Relaxed structures from a DFT study of these cases:
- a Ga dangling bond (backed by two As and one O) with added NH2 near the interface of Al2O3 on Ga-terminated GaAs(001)
- a Ga dangling bond (backed by two As and one O) near the interface of Al2O3 on Ga-terminated GaAs(001)

They can include metastable forms and reference structures, such as a clean host or a free molecule. Learned potentials proposed many of the starting structures, and made any amorphous part.

A periodic cell (Al56As48Ga56H3NO95), relaxed in HSE06:
259
Lattice="11.3358 0 0 0 11.3358 0 -0.0466 0.1965 31.2178" pbc="T T T"
Ga 8.665 8.691 0.15
O 1.726 4.075 0.236
Ga 2.569 8.82 0.221
Ga 8.158 2.742 0.254
Ga 5.796 5.499 0.318
Ga 0.129 11.25 0.309
Ga 5.258 0.466 0.478
Ga 2.855 2.897 0.97
As 9.812 4.287 1.38
As 1.254 7.147 1.467
As 7.065 7.261 1.485
As 4.098 10.047 1.702
As 9.891 10.048 1.737
As 1.332 1.327 1.917
As 6.957 1.454 1.87
As 4.364 4.436 1.949
Ga 8.456 5.732 2.912
Ga 11.212 2.959 2.987
Ga 2.686 5.835 3.03
Ga 11.289 8.522 3.049
Ga 5.605 8.595 2.999
Ga 8.441 0.034 3.19
Ga 5.692 2.958 3.328
Ga 2.779 11.336 3.296
As 1.322 4.339 4.447
As 9.843 7.112 4.445
As 9.839 1.551 4.504
As 4.157 7.215 4.46
As 6.992 9.946 4.53
As 4.197 1.497 4.613
As 7.131 4.424 4.565
As 1.315 9.91 4.582
Ga 11.25 0.085 5.91
Ga 2.727 2.933 5.936
Ga 11.262 5.735 5.904
Ga 5.584 5.788 5.892
Ga 8.436 8.52 5.909
Ga 5.617 0.062 5.983
Ga 8.466 2.938 5.973
Ga 2.777 8.561 5.976
As 4.183 4.349 7.32
As 9.843 9.981 7.317
As 1.33 1.484 7.354
As 7.033 1.509 7.365
As 9.875 4.336 7.38
As 1.342 7.14 7.357
As 7 7.155 7.362
As 4.183 9.989 7.384
Ga 2.754 0.068 8.784
Ga 8.449 0.065 8.751
Ga 5.581 2.919 8.761
Ga 11.257 2.894 8.785
Ga 2.779 5.747 8.762
Ga 8.419 5.727 8.778
Ga 5.6 8.578 8.794
Ga 11.266 8.585 8.764
As 1.364 4.316 10.149
As 4.183 1.483 10.184
As 9.842 1.463 10.206
As 6.998 4.317 10.21
As 4.167 7.173 10.208
As 9.832 7.168 10.175
As 1.347 9.983 10.224
As 7.036 10.005 10.174
Ga 11.294 5.749 11.538
Ga 11.271 0.074 11.646
Ga 8.382 2.845 11.62
Ga 2.74 2.894 11.572
Ga 5.595 5.771 11.62
Ga 8.424 8.585 11.607
Ga 5.619 11.398 11.595
Ga 2.76 8.568 11.679
As 9.883 4.296 12.901
As 1.362 1.509 13.048
As 4.137 4.323 12.957
As 6.971 7.239 13.047
As 9.866 9.952 13.048
As 6.971 1.439 13.102
As 1.318 7.103 13.057
As 4.24 10.005 13.05
Ga 8.496 5.756 14.224
Ga 2.867 0.139 14.436
Ga 5.463 2.918 14.417
Ga 11.245 2.955 14.419
Ga 2.769 5.674 14.455
Ga 11.296 8.568 14.501
Ga 8.406 11.284 14.48
Ga 5.527 8.58 14.614
As 7.014 4.422 15.556
As 9.846 1.452 15.783
As 9.815 7.04 15.827
As 1.57 9.939 15.786
As 1.298 4.302 15.944
As 3.984 7.152 15.937
As 4.056 1.635 16.002
As 7.066 9.947 16.091
Ga 8.237 2.869 16.904
Ga 0.17 0.135 16.975
Ga 5.681 5.834 17.044
Ga 5.787 0.403 17.219
Ga 0.129 5.972 17.339
H 4.247 4.025 17.444
Ga 8.203 8.029 17.36
Ga 2.182 2.708 17.648
Ga 2.625 8.584 17.718
O 6.952 1.811 17.907
H 5.709 3.577 17.915
O 0.886 7.671 17.907
O 6.666 7.154 17.976
N 4.998 4.286 18.076
O 1.19 1.203 18.197
O 11.129 10.379 18.44
O 8.722 3.67 18.456
O 4.304 8.417 18.64
O 4.79 11.214 18.683
Al 11.089 8.68 18.826
O 11.205 5.1 18.94
O 9.414 7.998 18.869
O 2.588 3.877 19.027
O 2.296 9.983 19.219
Al 7.558 2.42 19.548
Al 5.814 7.625 19.571
Al 1.079 11.271 19.575
Al 10.012 3.869 19.7
Al 4.004 9.758 19.797
Al 4.339 4.068 19.927
Al 5.212 0.791 20.087
Al 1.331 4.762 20.128
O 6.505 3.746 20.192
O 4.923 6.113 20.192
O 6.922 0.735 20.316
O 9.149 2.283 20.317
O 1.871 6.608 20.287
O 0.285 3.179 20.383
O 7.353 6.9 20.416
O 6.069 9.3 20.459
O 4.332 2.241 20.603
Al 8.885 7.68 20.598
O 11.304 8.59 20.597
O 10.896 11.262 20.79
O 9.075 4.921 20.885
Al 7.269 5.191 20.853
O 1.844 0.896 20.986
Al 3.467 6.687 21.032
O 8.731 9.361 21.122
O 3.129 4.68 21.239
O 3.819 8.454 21.165
Al 7.328 10.498 21.216
O 4.275 11.035 21.167
Al 9.746 1.114 21.372
Al 0.581 7.079 21.426
Al 10.393 9.787 21.608
Al 0.891 2.213 21.669
O 0.327 5.302 21.677
Al 3.388 1.217 21.785
O 9.899 7.142 22.066
O 8.567 0.236 22.234
Al 5.023 9.269 22.244
Al 10.009 5.266 22.411
O 10.774 1.828 22.638
O 6.792 5.239 22.565
O 2.178 2.751 22.787
O 6.467 10.331 22.85
O 3.554 6.555 22.909
Al 3.011 4.488 22.996
O 1.058 7.698 23.024
O 6.037 7.881 23.042
O 6.686 2.111 23.274
O 9.031 3.856 23.329
Al 5.401 6.191 23.328
O 10.748 9.691 23.338
O 3.988 0.871 23.431
Al 7.235 3.8 23.516
O 4.651 4.382 23.609
O 3.727 9.413 23.597
Al 7.661 0.354 23.763
Al 10.66 7.627 23.837
Al 2.661 7.922 23.782
Al 9.848 2.457 24.01
O 10.644 5.833 24.038
Al 7.133 8.871 24.092
O 1.497 0.696 24.263
Al 5.335 1.621 24.269
Al 3.083 10.909 24.434
O 2.058 4.437 24.533
Al 0.385 10.677 24.475
Al 1.554 2.583 24.595
O 8.243 10.194 24.575
O 8.782 7.817 24.69
O 8.767 1.396 24.848
O 11.173 3.091 24.951
O 1.77 9.706 25.013
O 5.303 6.288 25.081
O 6.423 0.504 25.213
O 6.816 4.208 25.166
Al 5.008 4.46 25.399
Al 10.871 4.803 25.401
O 4.672 2.653 25.504
O 2.332 7.19 25.459
Al 9.488 9.388 25.5
O 11.03 8.182 25.573
O 6.115 8.957 25.627
O 10.611 10.784 25.826
O 3.994 11.403 25.914
Al 2.252 5.462 25.989
Al 1.345 8.473 26.217
O 9.396 5.128 26.335
Al 5.857 7.334 26.342
Al 7.79 1.154 26.419
O 2.028 2.301 26.363
Al 5.647 10.529 26.363
Al 8.965 7.104 26.499
Al 3.702 1.731 26.589
O 3.757 4.875 26.638
Al 7.605 4.571 26.715
O 0.639 5.229 26.721
O 7.345 6.506 26.818
O 7.922 2.781 27.045
O 8.886 8.913 27.097
O 4.616 7.239 27.587
Al 10.536 11.085 27.555
O 6.677 11.494 27.61
O 2.087 9.02 27.746
O 9.071 0.681 27.802
Al 0.862 2.299 27.759
O 6.051 4.532 27.797
O 4.824 9.846 27.835
O 0.695 0.557 28.018
O 10.674 3.161 27.983
O 9.951 6.915 27.988
Al 10.401 5.172 28.088
O 4.348 1.678 28.204
Al 4.511 5.541 28.255
Al 9.015 2.656 28.426
Al 3.744 8.545 28.382
O 11.011 9.702 28.513
O 8.628 4.514 28.743
Al 9.665 8.545 28.758
Al 4.837 11.321 28.756
Al 1.426 10.355 28.908
O 1.86 2.833 29.106
O 3.053 5.36 29.127
Al 7.696 11.454 29.209
Al 6.953 4.864 29.283
O 3.026 11.291 29.275
Al 3.134 1.714 29.518
O 0.104 5.343 29.57
O 5.694 6.039 29.729
O 8.422 9.841 29.711
Al 1.717 4.568 29.781
O 8.294 1.847 29.876
O 3.506 8.481 30.056
O 6.009 11.452 30.076
H 10.757 0.962 30.402
O 9.784 7.72 30.461
O 1.18 10.15 30.695
O 6.907 4.226 30.915
O 3.928 1.96 31.047
Ga 10.86 6.252 31.125
